{"formula": "O loss from MoO2(acac)2* to give MoO(acac)2*, with O left adsorbed, on Mo(110) already covered by 11.4 adsorbed Si per nm²", "case": "1.75 nm² cell, acac: acetylacetonate", "xc": "optB88-vdW//rev-vdW-DF2", "remark": "the same calculation in rev-vdW-DF2 missed its lab check on clean surfaces' barriers; the surface itself rearranges; only an estimate, as no saddle converged; it binds differently on the clean surface", "ΔETS relative to the clean surface (gas-phase reference for both) [eV]": 3.69}
{"formula": "amorphous InGaO_x (In/Ga = 1/5)", "case": "Ga atom (bonded to 5 O at 1.90 to 2.03 Å) (the lower in coupling of 2 such), defect-free, melt-quenched sample 3", "xc": "DFT-r2SCAN", "remark": "such values missed their lab check; a learned potential made the glass", "⁷¹Ga quadrupolar coupling constant C_Q [MHz]": -17.5, "EFG tensor asymmetry": 0.78}